DFT (r2SCAN) predicts that an O vacancy plus 2 H near the a-SiO2/a-InGaZnO4 heterointerface, model 2 (0.5 Å from interface 2 on the amorphous SiO2 side) (remark: one site in one model; includes a wider rearrangement of the stack; not checked against measurements) has an E_bind (>0 if bound) with respect to 2 separate H_i at 5.0 Å inside a-SiO2, E_F at the a-InGaZnO4 conduction-band minimum of 2.29 eV.